## Al2PtLi in Fm-3m, no. 225, compare: mixture
DFT (LDA) results
calculated band gap in LDA: 0.00 eV

## NdLi5B16O28 in P1, no. 1, compare: mixture
DFT (LDA) results
remark: 4f levels left out
calculated band gap in LDA: 5.09 eV

## lithium fluoride (LiF) in P4_2/mnm, no. 136, compare: structure
DFT (LDA) results
calculated band gap in LDA: 7.66 eV
measured: LiF (Fm-3m): band gap = 13.6 eV (direct, at zone centre)

## NiNdAs in P6_3/mmc, no. 194, compare: mixture
DFT (LDA) results
remark: 4f levels left out
calculated band gap in LDA: 0.00 eV